Formula  Symmetry  Theory  Remark  Energy of mixing from GaN and GaAs in the Fm-3m structure [meV/atom]
Ga$_{4}$As$_{3}$N  Pm$\bar{3}$m  PET-OMat-S (machine-learned potential)  -  323.0
Ga$_{8}$AsN$_{7}$  Fm$\bar{3}$m  PET-OMat-S (machine-learned potential)  doubtful: the cell and its end members may not have kept one structure  256.2